1. rhombohedral MgCd₂ZnTe₄ (R3m, #160): SevenNet-l3i5+D3(BJ) (machine-learned potential) formation enthalpy -0.5 eV atom⁻¹
2. tetragonal YCr₂GeSi (I4mm, #107): HSE06 hybrid DFT (remark: not the ground state; doubtful) formation enthalpy -0.4 eV atom⁻¹
3. orthorhombic Bi₂S₂Se (Immm, #71): r2SCAN+D4 formation enthalpy -0.4 eV atom⁻¹
4. Ca5MgSSe5 (Cm): DFT (PBEsol) formation enthalpy -1.9 eV atom⁻¹
5. SnHg2MgTe4 (I-4): DFT (PBEsol) formation enthalpy -0.2 eV atom⁻¹
6. hexagonal BaAu₃B₂ (P6/mmm, #191): r2SCAN meta-GGA formation enthalpy 0.2 eV atom⁻¹
7. orthorhombic SrNaN (Cmcm, #63): optB88-vdW formation enthalpy -0.3 eV atom⁻¹
8. hexagonal V₄SiSnC₂ (P-6m2, #187): HSE06 hybrid DFT formation enthalpy -0.5 eV atom⁻¹
9. hexagonal Rh₂B₃ (P6₃/mmc, #194): HSE06 hybrid DFT formation enthalpy -0.2 eV atom⁻¹
10. trigonal Rb₂SrO₂ (P-3m1, #164): DFT (PBEsol) formation enthalpy -1.7 eV atom⁻¹
11. monoclinic Fr₂Na₃Br₅ (C2/m, #12): r2SCAN meta-GGA formation enthalpy -1.9 eV atom⁻¹
12. cubic strontium peroxide (Pa-3, #205): SevenNet-0 (machine-learned potential) formation enthalpy -1.9 eV atom⁻¹ [lab value: SrO2 (tetragonal, I4/mmm): formation enthalpy = -633.5 kJ/mol (298 K)]
13. tetragonal MgCd₄S₃Te₂ (I-4m2, #119): DFT (PBEsol) formation enthalpy -0.6 eV atom⁻¹
14. tetragonal YZrPb (P4/nmm, #129): DFT (PBEsol) formation enthalpy -0.5 eV atom⁻¹
15. tetragonal Rh₂CdAu₃Zn₆ (I4mm, #107): DFT (PBEsol) formation enthalpy -0.3 eV atom⁻¹
16. tetragonal NbZn₂Ag (P4/mmm, #123): WC formation enthalpy -0.1 eV atom⁻¹
17. cubic Nb₆PdRh (Pm-3, #200): optPBE-vdW formation enthalpy -0.2 eV atom⁻¹
18. Ta3Mo3Sb2 (R32): PET-OMat-S (machine-learned potential) formation enthalpy 0.0 eV atom⁻¹
19. monoclinic Cd₃HgZn₂Se₆ (Cm, #8): r2SCAN meta-GGA formation enthalpy -0.7 eV atom⁻¹
20. ScRhIn5 (P4/mmm): PET-OMAD-S (machine-learned potential) formation enthalpy -0.4 eV atom⁻¹
21. tetragonal PdPt₅Sn₂ (I4/mmm, #139): optB88-vdW formation enthalpy -0.4 eV atom⁻¹
22. tetragonal AgNiSn (P4/nmm, #129): MS-B86bl (remark: doubtful: it includes the strain energy of another functional's geometry) formation enthalpy 0.0 eV atom⁻¹
23. SrYGa (P4/nmm): r2SCAN meta-GGA formation enthalpy -0.4 eV atom⁻¹
24. InScO2 (R-3m): DFT-LDA formation enthalpy -1.9 eV atom⁻¹